Calculated properties

| Formula | Method | Result |
|---|---|---|
| sample 1 of the contact of amorphous Ti₀.₃₃Si₀.₆₇ on silicon with Si replaced by As at plane 3, site 1 (4 Si neighbours) | r2SCAN (VASP, relaxed, force limit: 0.01) | energy change on segregation from the bulk -0.635 eV; ΔSBH for electrons -0.487 eV; volume expansion caused by the dopant 1.72 Å³ |
| sample 1 of the contact of amorphous Ti₀.₅₀Si₀.₅₀ on silicon with Si replaced by B at plane 5, site 2 (4 Si neighbours) | a tunnelling model on r2SCAN (VASP, relaxed, cutoff ev: 450) | log10 of the specific contact resistivity in Ω·cm² -9.34 |
| Σ3(111) GB in Ir with P segregated to the large-volume substitutional site in a 2-fold supercell | PET-MAD (a learned potential) | grain boundary segregation energy per defect -0.601 eV; specific grain-boundary energy -0.653 J/m²; excess volume 1.11 Å |
| Σ3(112) grain boundary in Cu with C in hole 1 and S for its roomy atom and its tight atom taken out | r2SCAN (our DFT code, relaxing) | grain boundary segregation energy per defect -0.61 eV; specific grain-boundary energy -0.00797 J/m²; excess volume 1.63 Å; specific grain boundary resistance 1.321 fΩ m² |
| sample 1 of the contact of amorphous Ti₀.₅₀Si₀.₅₀ on silicon with Si replaced by P at plane 3, site 2 (4 Si neighbours) | r2SCAN (VASP, relaxed) | energy change on segregation from the bulk -0.412 eV; ΔSBH for electrons -0.278 eV; volume expansion caused by the dopant -0.314 Å³ |
| adsorbed oxygen on a single-layer Pd skin on Rh(111) | PET-MAD (a learned potential) | ΔE_ads(O, θ = 1/4 ML) -1.85 eV; differential Ead of O (θ from 1/4 to 1/2 ML) -1.13 eV; adsorption energy E_ads of the O added between 1/2 and 1 ML 0.302 eV; ν⊥(O) at 1/4 ML 478 cm-1 |
| a Σ11(113) grain boundary in Cu with C for its roomy atom and its tight atom taken out, in a 4-fold cell | PET-MAD (a learned potential) | grain boundary segregation energy per defect 0.202 eV; specific grain-boundary energy 0.945 J/m²; excess volume 0.595 Å |
| Al(SH) + H₃Si–SnH₃ insertion reaction | HSE06 (Psi4) | ΔE‡_ins 50.19 kJ/mol; ΔEr -112.77 kJ/mol; S–T gap of the attacking species 209.19 kJ/mol |
| S-doped Mo Σ3(111) GB (substitution at the open site) | LDA (SIESTA, on a learned potential's structure, single-ζ) | specific grain boundary resistance 1.152 fΩ m² |
| Ir Σ3(111) with H_i at each of GB sites 2 and 3 (2× cell) | PET-MAD (a learned potential) | grain boundary segregation energy per defect -0.26 eV; specific grain-boundary energy -0.552 J/m²; excess volume 0.493 Å |
| O hopping along Si³⁺-Si³⁺-O at a Si(001)/SiO2 interface, model B (entry 36: Si-Si 2.26 Å, Si-O-Si 145°) | PET-MAD (a learned potential) | total-energy change for the migration step 6.24 eV; migration barrier 6.54 eV |
| O* on Pd_ML/Au(111) after O₂ exposure (300 L, T = 600 K) | kinetic Monte Carlo on r2SCAN (our DFT code) | oxygen coverage 0.24 ML |
| oxygen on Rh(111) at -2% strain | r2SCAN (our DFT code, four layers) | ΔE_ads(O, θ = 1/4 ML) -2.04 eV; differential Ead of O (θ from 1/4 to 1/2 ML) -1.62 eV; work function change at 1/4 ML 0.69 eV; ν⊥(O) at 1/4 ML 511 cm-1 |
| sample 23 of the contact of amorphous Ti₀.₅₀Si₀.₅₀ on silicon with Si replaced by Se at plane 5, site 1 (4 Si neighbours) | a tunnelling model on r2SCAN (VASP, relaxed) | log10 of the specific contact resistivity in Ω·cm² -9.50 |
| substitutional S on Ge site 3 (1 Ti, 3 Ge and 1 Si neighbors) in plane 2 of the amorphous Ti₀.₅₀(Si,Ge)0.50/Si₀.₅Ge₀.₅ contact (wide sample 5) | PET-MAD (a learned potential, unrelaxed) | energy change on segregation from the bulk -0.808 eV |
| Si hopping along Si¹⁺-O-Sn(for Si⁴⁺) at a Si(110)/SiO2 interface, model A (across 8: Si-O-Si 135°) at -0.1% strain | PET-MAD (a learned potential) | formation energy E_f relative to the atom in bulk crystalline Si -2.78 eV; total-energy change for the migration step 4.08 eV |